rev-vdW-DF2 gives a cluster of 6 Ag atoms on α-cristobalite SiO2(101) terminated by 2.4 OSi(CH3)3 and 2.4 OH groups per square nanometer (best structure from the search, no reaction with the substrate) (remark: the same calculation in r2SCAN+rVV10 missed its lab check; an atom lies within the surface; may include a change of the surface itself; includes the cost of raising sunken adatoms to the surface; the program warned about an electronic state) a dissociation energy for loss of one atom as an isolated adatom of 2.03 eV.
r2SCAN predicts that an O atom (bonded to 4 Zn; 3.02 Å from the defect) at an O vacancy holding two H (charge +2; as one H on metal and a hydroxyl; the missing O was bonded to 1 In and 3 Zn; nearest metals In at 1.9 Å, Zn at 2.2 Å, Zn at 2.2 Å, Zn at 2.3 Å and In at 3.3 Å) in amorphous ternary oxide containing indium and zinc in a mole ratio of 1 to 3 (remark: not checked against measurements; a learned potential made the glass; without the cell's charged background, about 0.2 eV higher per unit of positive charge; with the core hole its sign may differ) has a ΔE_B(O 1s, initial state) with respect to the pristine-film O average of 0.34 eV and an initial-state O 1s core-level binding energy shift relative to the same atom in the defect-free structure of 0.34 eV.
LAK on r2SCAN geometries predicts that InSb (F-43m) with Sc replacing 3.12% of the In atoms (4.5×10²⁰ cm⁻³) (periodic dopant array, charge state q = 0, cell fixed to the undoped r2SCAN+rVV10 lattice, no SOC) (remark: not checked against measurements) has an Ω_cell × rms electron–dopant matrix element M_kk′ for k and k′ 0.83 Å⁻¹ apart at 0.74 eV from the band edge of 130 eV Å³.
r2SCAN+rVV10 gives the band of the torsion of OH2 bonded to Al (mixed with the Al-O stretch of OH bonded to Al; one mode per cell) on AlN(0001), with OH on three in four of the top Al atoms and H2O on the rest (1.0 nm² cell) (remark: the slab has an unscreened polarization field; noisy force constants) a harm. freq. of 759 cm⁻¹.
G0W0@r2SCAN + r2SCAN relaxation energies gives the nitrogen interstitial (N_i) in Aurivillius-phase strontium bismuth tantalate (Cmc2_1, #36) (remark: a lower state may be missing; an unsure finite-size correction; the host's gap is unsure; not converged with the cell's size; not checked against measurements) a (5+/3+) thermodynamic transition level above the valence band edge of 1.41 eV.
rev-vdW-DF2 predicts that an ordered monolayer of the phosphonic acid C11H26NO3P (R-PO(OH)2 → RPO3H* + ½ H2, R = 11-aminoundecyl) on bare RuAl(110) surface (3.19 molecules/nm², 2 per cell) (remark: r2SCAN+rVV10's magnetism here may be an artefact) has a number of gauche defects in the tails of 0 per cell, an average number of molecule–surface bonds of 2 per molecule, an average O(molecule)–Al(surface) bond distance of 1.89 angstrom and an average O(molecule)–Ru(surface) bond distance of 2.23 angstrom.
LDA on r2SCAN geometries predicts that 1/2[1-10](111) slip in hafnium carbide (Fm-3m, #225) (remark: not checked against measurements) has an unstable stacking-fault energy, relaxed only along the normal of 3899 mJ/m².
r2SCAN+rVV10 predicts that the band of the skeletal bend at C bonded to two C, O and Ru (mixed with the rock of CH3 bonded to C; the 2nd highest in wavenumber of 4 such; one mode per cell) at the reacting site after the step Cu(acac)2 → Cu(acac)* + acac* on bare (0001)-oriented Ru (in-plane cell area of 1.0 nm²) (remark: such values missed their lab check in r2SCAN+rVV10; the product may have lower forms) has a harm. freq. of 499 cm⁻¹ and a harmonic frequency of the deuterated isotopologue (D replacing H) of 460 cm⁻¹.
r2SCAN+rVV10 predicts that a C atom (in C5H5; bonded to H and 2 C, and to Ge of the surface) of the adsorbed product of the step MgCp2 → Mg(C5H5)* + C5H5* on bare Ge(100), with buckled dimers (p(2×2)) (coverage 0.78 per nm²) (remark: the product may have lower forms) has a C–H bond length of 1.09 angstrom, a d_min(C–C) of 1.43 angstrom, a longest C–C bond length of 1.46 angstrom, a C–Ge bond length to the surface of 2.23 angstrom and a height above the topmost non-hydrogen atom of the adsorbate-free surface of 1.4 angstrom.
r2SCAN+rVV10 gives polar orthorhombic (Pca21) HfO2 with Ce on 12.5% of the cation sites ((001) film at -2% biaxial strain, one quasi-random Hf28Ce4O64 cell, uniform polarization reversal through the tetragonal structure) an average anion displacement relative to the cations of 0.559 angstrom and a path-averaged Z* per anion of -2.01 e.
RPBE at r2SCAN's lattice gives Be on Ga's site next to Sn on Ga's site in beta-Ga2O3 (C2/m) (charge 0, at a 4-fold site of Ga and a 6-fold site of Ga, Cs symmetry, atom: the defect's Be, with 4 O as neighbours) a highest single-atom vibrational wavenumber with all other atoms frozen of 721 cm⁻¹.
r2SCAN+rVV10 predicts that the etch step (*Ge)(*Si)(*SiH)GeF + HF(g) → (*Ge)(*SiH)GeF2 + *SiH (HF breaking the Ge-Si back bond) on H-terminated Si0.5Ge0.5(100)-(2×1) with one H per dimer atom (initial d(Ge–F) = 1.77 Å, d(Ge–Si) = 2.40 and 2.46 Å, d(Ge–Ge) = 2.44 Å at the reacting Ge, cleaved bond 2.40 Å, cell area 1.22 nm²) (remark: one random arrangement of the alloy) has a change Δp in the outward component of the cell's electric dipole moment from the starting surface to the activated complex of -0.07 e Å, a Hirshfeld charge of the reacting Si in the TS of -0.04 e, a Hirshfeld charge of the reacting Ge in the TS of 0.28 e, a Hirshfeld charge of the reacting F in the TS of -0.14 e, a Hirshfeld charge of the reacting H in the TS of 0.05 e and an outward supercell dipole with surface-bound products minus that of the starting surface of -0.16 e Å.
HSE06 on r2SCAN geometries gives an O atom (bonded to 3 In; 3.17 Å from the defect) at interstitial H (charge -1; as a hydroxyl; nearest metals Zn at 2.5 Å, Ga at 2.7 Å, In at 2.7 Å, Zn at 2.7 Å and In at 2.9 Å) in amorphous indium gallium zinc oxide with an atomic ratio of In:Ga:Zn = 3:1:1 (remark: such values missed their lab check; a learned potential made the glass; it may ionize in a larger cell; metals trap two of the electrons, and in HSE06 such forms are almost never as stable as charge +1) a C_Q(¹⁷O) of 5.85 MHz.
PBEsol predicts that intergranular diffusion of W along the Σ9 (221)[1-10] symmetric tilt boundary in bcc Mo (remark: the same calculation in r2SCAN missed its lab check) has an activation energy for migration of the W–vacancy pair on Mo sites along [1-10] of 1.64 eV, an activation energy for migration of the W–vacancy pair on Mo sites along [11-4] of 2.22 eV, a migration energy of the W interstitial or interstitialcy along [1-10] of 0.95 eV and a migration energy of the W interstitial or interstitialcy along [11-4] of 2.59 eV.
r2SCAN predicts that a missing Si atom close to the Si2N2O/Si(001) heterointerface (Δz = 5.0 Å into Si from interface 2, site with coordination 4 (all Si)) (remark: one site in one model; a nearby site is lower; a lower state of another sort isn't counted; its rebonding leaves an atom further out short of a bond; not converged with the cell's size; the same calculation in HSE06 missed its lab check) has a disproportionation energy U_eff for 2 D^q → D^(q+1) + D^(q−1), q = +1 of 0.04 eV and a disproportionation energy U_eff for 2 D^q → D^(q+1) + D^(q−1), q = 0 of 0.84 eV.
HSE06 gives a hafnium–gallium defect pair (HfZr–GaZr) in baddeleyite (zirconia) (charge 0, spin 1/2, about C1 symmetry, nucleus: O with 3 Zr at 2.05 to 2.21 Å, 2.72 Å from the atom with the most spin) (remark: a lower, rearranged state exists) a ¹⁷O A_iso of -10.4 MHz, an anisotropic ¹⁷O hyperfine coupling constant b (A∥ = a + 2b) of -8.41 MHz, a spin density integrated over the atom's Voronoi cell of 0.047 electrons, a l = 0 projected spin population in the atom's PAW sphere of 0.002 electrons and a p-projected spin magnetization within the atom's PAW sphere of 0.043 electrons.
r2SCAN+rVV10 predicts that a C atom (in C5MoO5; bonded to O and Mo, and to 3 Co of the surface) of the adsorbed product of the step Mo(CO)6 → Mo(CO)5* + CO* on adsorbate-free Co (0001) facet (coverage 1.19 × 10¹⁴ cm⁻²) (remark: the product may have lower forms) has a C–O bond length of 1.22 angstrom, a C–Mo bond length of 2.14 angstrom, a smallest r(C–Co) to a substrate atom of 2.00 angstrom, a max. C-Co bond length (adsorbate-substrate) of 2.25 angstrom and a height above the topmost non-hydrogen atom of the adsorbate-free surface of 1.7 angstrom.
r2SCAN+rVV10 with HSE06 band edges predicts that Ca on Mo's site in 2H-MoSe2 (P63/mmc) (with the pure elements as reservoirs) (remark: not checked against measurements) has a formation energy with the Fermi level at midgap of 1.63 eV and a thermodynamically stable charge state at E_F = E_VBM + E_g/2 of -1 e.
B2GP-PLYP-D3(BJ)//ωB97X-D3(BJ) predicts that the gas-phase dissociative ionization e⁻ + ScCl2(NiPr2) → ScCl2⁺ + NiPr2 + 2 e⁻ (remark: not checked against measurements) has a 0 K thermochemical limit for the reaction of 11.29 eV.
HSE06 predicts that N on O's site in amorphous Ga-Zn oxide (Ga:Zn = 1:2) (at an O site originally bonded to Ga at 1.86 Å, Ga at 1.88 Å, Zn at 1.96 Å) (remark: a learned potential made the glass; not checked against measurements, and a related check on crystals missed; the RPA puts such levels lower in energy; one site in one model) has a (1+/1−) thermodynamic transition level below the conduction band edge of 1.41 eV.
PBEsol ΔSCF on r2SCAN geometries predicts that an yttrium–sulfur defect pair (YHf–SO) in monoclinic hafnium oxide (charge +3, on the O site with 3 Hf at 2.04 to 2.14 Å, atom: Y with 6 O at 2.11 to 2.29 Å and 1 S at 3.09 Å, part of the defect) (remark: such values missed their lab check, which had only other elements) has an Y 3d core-level shift with respect to Y_Hf in the -1 charge state of 1.32 eV.
r2SCAN with HSE06 band edges predicts that boron substituting for oxygen (BO) in zircon-type ZrSiO4 (at the chemical-potential limit giving the lowest formation energy, Δμ(B) = -0.16 eV, Δμ(O) = -4.3 eV (elemental references)) (remark: an unsure finite-size correction; not checked against measurements) has a defect formation energy ΔH_D,q (q = +5, E_F = E_V) of -11.80 eV and a defect formation energy ΔH_D,q (q = +4, E_F = E_V) of -8.32 eV.
r2SCAN+rVV10 with HSE06 band edges + a hydrogenic model with r2SCAN's band mass predicts that Sr on Bi's site in rhombohedral Bi2Se3 (R-3m) (remark: spin-orbit coupling matters here, and is left out; this method missed its lab check) has a (0/1−) thermodynamic transition level above the valence band edge of 0.00 eV and a (0/1−) thermodynamic transition level below the conduction band edge of 0.81 eV.
r2SCAN with HSE06 band edges predicts that interstitial Pt in rutile MgF2 (P42/mnm) (remark: a lower state may be missing) has a zero-phonon transition energy for hole capture by the q = 0 defect of 5.10 eV, a structural relaxation energy after a defect of charge 0 captures a hole of 2.13 eV, an average phonon energy ⟨ħω⟩ for hole trapping at a defect of charge 0 of 42 meV, a classical hole capture barrier (q = 0) of 1.03 eV and a FWHM at 300 K of the luminescence from hole capture by a centre of charge 0 of 0.86 eV.